Q: What does PBEsol give for HfTiSi4(010) (space group No. 38) (film 5.4 angstroms in thickness)?
A: The work function is 4.53 eV.

Task: estimate the PBEsol result for a (10-10)-oriented film of AlCu (roughly 7 Å in thickness, a {211} face of the cubic parent, outermost copper substituted with silver).
Answer: work function 4.37 eV

Task: estimate the PBE result for ZrOs(110) (space group No. 221) (film 13.9 angstroms in thickness).
Answer: work function 4.26 eV

Q: What does r2SCAN give for a two-dimensional crystal of NbS2?
A: The work function is 6.23 eV.

Q: What does r²SCAN+rVV10 give for AuIn2(100) (space group No. 129) (film 7.1 angstroms in thickness)?
A: The work function is 3.99 eV.

Task: estimate the PBE+D4 result for the (100) surface of Sr4As2O (space group I4/mmm) (7.3 Å film).
Answer: work function 2.81 eV

Task: estimate the PBEsol result for neutral V_Te (site 2 of 2) in a sheet of Hf4SeS3Te4 (36-atom supercell) (remark: doubtful).
Answer: work function 4.68 eV

As measured, CoSi (P213) has a work function of 4.87 eV (polycrystal).
Task: estimate the PBE result for B20 CoSi(001) (space group No. 198) (film 6.6 angstroms in thickness).
Answer: work function 4.49 eV

Task: estimate the PBE+D3(BJ) result for a sheet of MgCuClBr3 (space group Cm) (1 layer) (remark: doubtful).
Answer: work function 6.45 eV

Q: What does PBEsol give for TiPtSi2(100) (space group No. 31) (film 8.0 angstroms in thickness)?
A: The work function is 4.45 eV.

Task: estimate the PBEsol result for the (11-20) surface of WMoN2 (space group P3m1) (8.7 Å film).
Answer: work function 4.24 eV

Task: estimate the PBEsol result for a (100) film of Mg4ZnO5 (about 13 Å thick ({211} on the underlying cubic axes), with Cd for the outermost Mg).
Answer: work function 5.34 eV

Q: What does PW91 give for a (10-10)-oriented film of TaMoN2 (slab thickness of about 7 Å)?
A: The work function is 4.41 eV.

Q: What does r2SCAN give for NiAl2(001) (space group No. 71) (film 16.0 angstroms in thickness)?
A: The work function is 4.15 eV.

Q: What does WC give for Sc3Cd(0001) (space group No. 194) (film 13.0 angstroms in thickness)?
A: The work function is 3.72 eV.

Q: What does PBEsol give for the (110) surface of Al2MnCu (space group P4/mmm) (5.9 Å film)?
A: The work function is 4.72 eV.

Task: estimate the r²SCAN+D3(BJ) result for Sr2N(11-20) (space group No. 166) (film 5.7 angstroms in thickness).
Answer: work function 2.23 eV

Task: estimate the PBE result for a (11-20)-oriented film of Ti (around 9 angstroms thick, outermost titanium swapped out for niobium).
Answer: work function 3.71 eV

Q: What does optB86b-vdW give for a two-dimensional crystal of TiPtSe3Te (space group No. 8) (4 monolayers) (remark: doubtful)?
A: The work function is 4.69 eV.

Q: What does PBE give for Bi3Se2S(11-20) (space group No. 164) (film 9.0 angstroms in thickness)?
A: The work function is 3.61 eV.

Task: estimate the PBEsol result for FePd(11-20) (space group No. 166) (film 8.1 angstroms in thickness).
Answer: work function 4.27 eV

Task: estimate the PBE+D3(BJ) result for a two-dimensional crystal of TiSSe (space group No. 156) (2 monolayers) (remark: doubtful).
Answer: work function 5.52 eV

Q: What does PBEsol give for Fe2RhCo(110) (space group No. 225) (film 4.1 angstroms in thickness)?
A: The work function is 4.82 eV.

Task: estimate the PBEsol result for a (11-20)-oriented film of TaB2 (around 9 angstroms thick, outermost tantalum swapped out for manganese).
Answer: work function 5.39 eV

Task: estimate the PBE+D3(BJ) result for a two-dimensional crystal of SnZnSe2 (space group No. 160) (3 monolayers) (remark: doubtful).
Answer: work function 6.12 eV

Task: estimate the PBEsol result for AuFeTe2(10-10) (space group No. 164) (film 3.6 angstroms in thickness) (remark: doubtful).
Answer: work function 4.60 eV

Q: What does PBE give for LiZrSiP(100) (space group No. 129) (film 7.1 angstroms in thickness)?
A: The work function is 4.01 eV.

Task: estimate the PBEsol result for a (100)-oriented film of NiGe (around 8 angstroms thick, outermost germanium swapped out for aluminum).
Answer: work function 4.27 eV

Q: What does r2SCAN give for the (010) surface of TiMo3N2 (space group Imm2) (8.4 Å film)?
A: The work function is 3.84 eV.

Q: What does PBEsol give for the (001) surface of Al2Cu (space group P2/m) (13.1 Å film)?
A: The work function is 4.26 eV.

Q: What does PBEsol give for In_Sn (next to 1 S and 5 Se) in a sheet of Sn2PtSSe5 (with 25% indium) (remark: doubtful)?
A: The work function is 5.88 eV.

Q: What does PBEsol give for a (110)-oriented film of TaAl (roughly 12 Å in thickness, a {100} face of the cubic parent, outermost aluminum substituted with indium)?
A: The work function is 4.11 eV.